Calculated properties

HSE06+MBD-FI (on r2SCAN+D4's structures) run on Nb2Te [P4/nmm], scheme: MBD-FI, parts: layers finished: exfoliation energy at the HSE06+MBD-FI level = 36.2 meV Å⁻²
HSE06+MBD-FI (on r2SCAN+D4's structures) run on MoO2Br2 [Cc], scheme: MBD-FI, parts: layers finished: exfoliation energy at the HSE06+MBD-FI level = 10.4 meV Å⁻²
HSE06+MBD-FI (on r2SCAN+U+rVV10's structures) run on TiGeO3 [R-3], scheme: MBD-FI, parts: layers finished: exfoliation energy at the HSE06+MBD-FI level = 14.3 meV Å⁻²
HSE06+MBD-FI (on r2SCAN+rVV10's structures) run on t-BaSnF4, scheme: MBD-FI, parts: layers finished: exfoliation energy at the HSE06+MBD-FI level = 17.3 meV Å⁻²